First-principles data

PBEsol on r²SCAN+rVV10 geometries gives a shorted capacitor of wurtzite Al0.67Sc0.33N (0001) between Pt(111) electrodes (8 cation planes thick, ordered alloy with zigzag chains of the rarer cation, fcc Pt strained to fit the film, abrupt single-domain model, polarized from bottom to top, with one N vacancy in the layer of cation plane 7 from the bottom, one per 55 Å², neutral cell) (remark: not checked against measurements) a vacancy formation energy (relative to N2 at 0 K, uncorrected) of 3.37 eV.

PBEsol on r²SCAN+rVV10 geometries predicts that the Ru/o-HfO2/Ru stack in short circuit ((111)-oriented Pca2_1 film, (0001)-oriented metal) (6 cation planes thick, hcp Ru strained to fit the film, abrupt single-domain model, polarization counted from cubic fluorite, polarized from bottom to top, with one O vacancy just above cation plane 4 from the bottom (by its place in the cubic fluorite), on a site that is threefold in the bulk, one per 45 Å², neutral cell) (remark: not checked against measurements; the defect may be spread over several sites; includes a change in the film far from the defect) has a vacancy formation energy (relative to O2 at 0 K, uncorrected) of 6.10 eV.

r²SCAN+rVV10 gives a short-circuited Ir(111)/Hf0.5Zr0.5O2(111)/Ir(111) capacitor with the film in the ferroelectric Pca2_1 phase (6 cation planes thick, ordered alloy, fcc Ir strained to fit the film, abrupt single-domain model, polarization counted from cubic fluorite, polarized from bottom to top, with one O vacancy in the outermost layer at the bottom interface, one per 45 Å², neutral cell) (remark: not checked against measurements) a vacancy formation energy (relative to O2 at 0 K, uncorrected) of 2.99 eV, a number of electrons that the defect gives the bottom electrode's own atoms (Bader) of 0.93 and a number of electrons that the defect gives the top electrode's own atoms (Bader) of 0.00.

PBEsol on r²SCAN+rVV10 geometries predicts that (0001)-oriented wurtzite Al0.67Sc0.33N between short-circuited titanium-terminated TiN(111) electrodes (8 cation planes thick, ordered alloy with zigzag chains of the rarer cation, rock-salt TiN strained to fit the film, abrupt single-domain model, polarized from bottom to top, with one N vacancy in the layer of cation plane 5 from the bottom, one per 55 Å², neutral cell) (remark: not checked against measurements; the electrode is strained by up to 5.6%) has a vacancy formation energy (relative to N2 at 0 K, uncorrected) of 4.34 eV.